Simulation summary

crystal; symmetry; case; method; mean phonon thermal conductivity κ_ph at 200 K from the Peierls-Boltzmann equation with a learned interatomic potential [W/mK]; largest eigenvalue of the κ_l tensor at 200 K (MLIP + BTE) [W/mK]; min. principal κ_L (200 K, BTE, MLIP) [W/mK]; MLIP-based Boltzmann-transport lattice thermal conductivity anisotropy (highest/lowest direction) at 200 K; average lattice thermal conductivity without isotope scattering at 200 K from the Boltzmann transport equation with a machine-learned interatomic potential [W/mK]; mean frequency-normalised phonon linewidth at 200 K from MLIP-based Boltzmann transport [%]
NaI; R3̄m, rhombohedral; temperature: 200; Boltzmann equation in PET-MAD, on a structure that the potential relaxed and DFT didn't; 1.69; 1.85; 1.61; 1.15; 1.69; 4.9